cubic CsMo2Se6 in Fd-3m / SevenNet-0 (machine-learned potential) / lowest zone-center optical phonon frequency (negative if imaginary) -46.28 cm^-1
rhombohedral Pb5C3Ge2 in R3m / PET-OMat-S (machine-learned potential) / lowest zone-center optical phonon frequency (negative if imaginary) 12.90 cm^-1
orthorhombic ScSn2TaO6 in Pmm2, on the lattice of ScPb2TaO6 / DFT (PBE) / lowest zone-center optical phonon frequency (negative if imaginary) -152.4 cm^-1 / one-third of the trace of the high-frequency dielectric tensor 6.384 / isotropically averaged refractive index n(λ → ∞) 2.527
Cu4AlGa3O8 in P-3m1 / SevenNet-l3i5 (machine-learned potential) / lowest zone-center optical phonon frequency (negative if imaginary) 31.80 cm^-1
vacancy-ordered double perovskite Cs2PdBr6 in Fm-3m / PET-OMAD-S (machine-learned potential) / lowest zone-center optical phonon frequency (negative if imaginary) 42.28 cm^-1
Al2NP in P3m1, -1% biaxial strain in the (0001) plane / PET-OMat-S (machine-learned potential) / lowest zone-center optical phonon frequency (negative if imaginary) 151.4 cm^-1
K2Be2AsSb in P-6m2 / DFT (PBEsol) / lowest zone-center optical phonon frequency (negative if imaginary) 52.94 cm^-1
hexagonal NiAg in P-6m2 / PET-OMat-S (machine-learned potential) / lowest zone-center optical phonon frequency (negative if imaginary) 96.29 cm^-1
cubic CsAlO2 in Fd-3m / DFT (PBEsol) / lowest zone-center optical phonon frequency (negative if imaginary) -47.28 cm^-1 / one-third of the trace of the high-frequency dielectric tensor 3.310
Sc2AlN3 in I4/mmm, +2.4% biaxial strain in the (110) plane / PET-OMat-S+D3(BJ) (machine-learned potential) / lowest zone-center optical phonon frequency (negative if imaginary) -133.4 cm^-1
Hg4SeTe3 in P-43m / Stillinger-Weber (force field) / lowest zone-center optical phonon frequency (negative if imaginary) 53.43 cm^-1
trigonal MgCdS2 in P3m1 / DFT (PBE) / lowest zone-center optical phonon frequency (negative if imaginary) 64.69 cm^-1 / one-third of the trace of the high-frequency dielectric tensor 4.896 / isotropically averaged refractive index n(λ → ∞) 2.213
orthorhombic Ge5Sn7 in Pmm2 / GFN1-xTB (tight binding) / lowest zone-center optical phonon frequency (negative if imaginary) 15.92 cm^-1
rhombohedral MgZn4S4Se in R3m / MACE-MPA-0 (machine-learned potential) / lowest zone-center optical phonon frequency (negative if imaginary) 43.32 cm^-1
tetragonal Ti2CoAl in P4/mmm / PET-OMat-S (machine-learned potential) / lowest zone-center optical phonon frequency (negative if imaginary) 139.3 cm^-1
trirutile Li2TiF6, -4.5% biaxial strain in the (001) plane / DFT (PBE) / lowest zone-center optical phonon frequency (negative if imaginary) 39.73 cm^-1